First-principles data

Q: What does LAK on r2SCAN geometries give for ZnO (P63mc) with I on 6.25% of the O sites (2.6×10²¹ cm⁻³) (periodic array of neutral dopants, at the undoped r2SCAN lattice, no spin-orbit coupling) (remark: the same calculation in HSE06 missed its lab check)?
A: The computed change in the gap between the host-like VBM and CBM on doping is -0.122 eV.

Q: What does r2SCAN meta-GGA give for GaAs (F-43m) at a substitutional S doping level of 6.9×10²⁰ cm⁻³ (As-site dopant fraction x = 3.12%) (periodic charge-neutral doping, pristine r2SCAN lattice constants, SOC not included) (remark: the same calculation in HSE06 missed its lab check)?
A: The computed change in the gap between the host-like VBM and CBM on doping is -0.078 eV.

Q: What does r2SCAN meta-GGA give for bulk ZnO (P63mc) in which cadmium occupies 6.25% of the zinc positions (impurity density 2.6×10²¹ cm⁻³) (periodic charge-neutral doping, pristine r2SCAN lattice constants, SOC not included) (remark: the same calculation in HSE06 missed its lab check)?
A: The computed change in the gap between the host-like VBM and CBM on doping is -0.118 eV.

Q: What does LAK on r2SCAN geometries give for 7.6×10²⁰ cm⁻³ Ga-doped SiC (polytype 3C, F-43m, C-site dopant fraction 1.56%) (periodic charge-neutral doping, pristine r2SCAN lattice constants, SOC not included) (remark: not checked against measurements)?
A: The computed change in the gap between the host-like VBM and CBM on doping is 0.118 eV.

Task: estimate the r2SCAN meta-GGA result for SiGe (F-43m) at a substitutional Bi doping level of 3.7×10²⁰ cm⁻³ (Ge-site dopant fraction x = 1.56%) (neutral dopants arranged periodically in an ordered alloy, fixed undoped r2SCAN cell, without spin-orbit interaction) (remark: the same calculation in HSE06 missed its lab check).
Answer: computed change in the gap between the host-like VBM and CBM on doping -0.028 eV

Task: estimate the HSE06 on r2SCAN geometries result for boron-doped 4H-SiC (P6_3mc) containing 1.3×10²¹ cm⁻³ of substitutional B_Si (2.78% of that sublattice) (neutral impurity under periodic boundary conditions, hexagonal-layer site surrounded by 4 C, site-symmetry group 3m, cell held at the undoped r2SCAN lattice, without spin-orbit coupling) (remark: this method missed its lab check; another form is close in energy, and other methods may prefer it).
Answer: computed change in the gap between the host-like VBM and CBM on doping -0.122 eV

Q: What does HSE06 on r2SCAN geometries give for InGaZnO4 (R3m) with Zr on 11.1% of the In sites (1.4×10²¹ cm⁻³) (crystal with Ga and Zn in separate layers, periodic array of neutral dopants, at the undoped r2SCAN lattice, no spin-orbit coupling) (remark: this method missed its lab check)?
A: The computed change in the gap between the host-like VBM and CBM on doping is -0.059 eV.

Q: What does LAK on r2SCAN geometries give for phosphorus-doped 4H-SiC (P6_3mc) containing 1.0×10²¹ cm⁻³ of substitutional P_Si (2.08% of that sublattice) (periodic neutral impurity centers of 3m symmetry, pseudo-cubic site with a first shell of 4 C, pristine r2SCAN lattice vectors, non-SOC calculation) (remark: the same calculation in HSE06 missed its lab check; another form is close in energy, and other methods may prefer it)?
A: The computed change in the gap between the host-like VBM and CBM on doping is -0.028 eV.

Task: estimate the LAK on r2SCAN geometries result for β-Ga2O3 (C2/m) with Si on 2.5% of the Ga sites (9.5×10²⁰ cm⁻³) (periodic array of neutral dopants, site beside 4 O, at the undoped r2SCAN lattice, no spin-orbit coupling) (remark: the same calculation in HSE06 missed its lab check).
Answer: computed change in the gap between the host-like VBM and CBM on doping -0.009 eV

Q: What does HSE06 on r2SCAN geometries give for InGaZnO4 (space group R3m) doped with 1.4×10²¹ cm⁻³ Ca on 11.1% of the Zn sites (crystalline, Ga and Zn in distinct layers, ordered neutral dopants, lattice constants fixed at pristine r2SCAN values, SOC neglected) (remark: this method missed its lab check)?
A: The computed change in the gap between the host-like VBM and CBM on doping is 0.151 eV.

Q: What does HSE06 on r2SCAN geometries give for bulk GaN (P63mc) in which silicon occupies 6.25% of the gallium positions (impurity density 2.7×10²¹ cm⁻³) (periodic charge-neutral doping, pristine r2SCAN lattice constants, SOC not included) (remark: this method missed its lab check)?
A: The computed change in the gap between the host-like VBM and CBM on doping is -0.274 eV.

Q: What does TASK on r2SCAN geometries give for SiGe (F-43m) at a substitutional P doping level of 8.7×10²⁰ cm⁻³ (Si-site dopant fraction x = 3.7%) (neutral dopants arranged periodically in an ordered alloy, fixed undoped r2SCAN cell, without spin-orbit interaction) (remark: the same calculation in HSE06 missed its lab check)?
A: The computed change in the gap between the host-like VBM and CBM on doping is -0.010 eV.

Q: What does TASK on r2SCAN geometries give for 4.5×10²⁰ cm⁻³ Te-doped SiC (polytype 3C, F-43m, C-site dopant fraction 0.926%) (periodic charge-neutral doping, pristine r2SCAN lattice constants, SOC not included) (remark: the same calculation in HSE06 missed its lab check)?
A: The computed change in the gap between the host-like VBM and CBM on doping is -0.116 eV.

Task: estimate the TASK on r2SCAN geometries result for bulk GaN (P63mc) in which magnesium occupies 6.25% of the gallium positions (impurity density 2.7×10²¹ cm⁻³) (periodic charge-neutral doping, pristine r2SCAN lattice constants, SOC not included) (remark: the same calculation in HSE06 missed its lab check).
Answer: computed change in the gap between the host-like VBM and CBM on doping 0.094 eV

Task: estimate the TASK on r2SCAN geometries result for 3C-SiC (F-43m) with Al on 0.926% of the C sites (4.5×10²⁰ cm⁻³) (periodic array of neutral dopants, at the undoped r2SCAN lattice, no spin-orbit coupling) (remark: not checked against measurements).
Answer: computed change in the gap between the host-like VBM and CBM on doping 0.077 eV

Q: What does LAK on r2SCAN geometries give for Ge (Fd-3m) with Te on 1.56% of the Ge sites (6.8×10²⁰ cm⁻³) (periodic array of neutral dopants, at the undoped r2SCAN lattice, no spin-orbit coupling, conduction band edge taken at L) (remark: the same calculation in HSE06 missed its lab check)?
A: The computed change in the gap between the host-like VBM and CBM on doping is -0.028 eV.

Task: estimate the LAK on r2SCAN geometries result for 3C-SiC (F-43m) with N on 3.12% of the C sites (1.5×10²¹ cm⁻³) (periodic array of neutral dopants, at the undoped r2SCAN lattice, no spin-orbit coupling) (remark: the same calculation in HSE06 missed its lab check).
Answer: computed change in the gap between the host-like VBM and CBM on doping -0.023 eV

Q: What does LAK on r2SCAN geometries give for InGaZnO4 (space group R3m) doped with 3.1×10²¹ cm⁻³ Zr on 25% of the Ga sites (crystalline, Ga and Zn in distinct layers, ordered neutral dopants, lattice constants fixed at pristine r2SCAN values, SOC neglected) (remark: the same calculation in HSE06 missed its lab check)?
A: The computed change in the gap between the host-like VBM and CBM on doping is 0.247 eV.

Q: What does LAK on r2SCAN geometries give for ZnO (P63mc) with Ge on 1.39% of the Zn sites (5.9×10²⁰ cm⁻³) (periodic array of neutral dopants, at the undoped r2SCAN lattice, no spin-orbit coupling) (remark: the same calculation in HSE06 missed its lab check)?
A: The computed change in the gap between the host-like VBM and CBM on doping is -0.091 eV.

Q: What does TASK on r2SCAN geometries give for InAs (F-43m) at a substitutional Cd doping level of 6.6×10²⁰ cm⁻³ (In-site dopant fraction x = 3.7%) (periodic doping, neutral charge state, lattice vectors held at pristine r2SCAN+rVV10 values, SOC off) (remark: the same calculation in HSE06 missed its lab check)?
A: The computed change in the gap between the host-like VBM and CBM on doping is -0.014 eV.

Q: What does r2SCAN meta-GGA give for SiGe (F-43m) at a substitutional Ga doping level of 3.7×10²⁰ cm⁻³ (Ge-site dopant fraction x = 1.56%) (neutral dopants arranged periodically in an ordered alloy, fixed undoped r2SCAN cell, without spin-orbit interaction) (remark: the same calculation in HSE06 missed its lab check)?
A: The computed change in the gap between the host-like VBM and CBM on doping is -0.035 eV.

Q: What does LAK on r2SCAN geometries give for P-4m2 Si3Ge doped with 1.5×10²¹ cm⁻³ Ga (12.5% of the Ge sites) (neutral dopants arranged periodically in an ordered alloy, fixed undoped r2SCAN cell, without spin-orbit interaction) (remark: the same calculation in HSE06 missed its lab check)?
A: The computed change in the gap between the host-like VBM and CBM on doping is -0.071 eV.

Q: What does r2SCAN meta-GGA give for SnO2 (P42/mnm) at a substitutional Hf doping level of 5.7×10²⁰/cm³ (2.08% of Sn positions) (periodic charge-neutral doping, pristine r2SCAN lattice constants, SOC not included) (remark: the same calculation in HSE06 missed its lab check)?
A: The computed change in the gap between the host-like VBM and CBM on doping is 0.078 eV.

Q: What does r2SCAN on r2SCAN+rVV10 geometries give for phosphorus-doped 2H-WS2 (P63/mmc) at a doping level of 3.7×10²⁰ atoms/cm³ (1% S-site substitution) (layered bulk, neutral dopants in a periodic supercell, undoped r2SCAN+rVV10 lattice parameters, without SOC) (remark: the same calculation in HSE06 missed its lab check)?
A: The computed change in the gap between the host-like VBM and CBM on doping is -0.038 eV.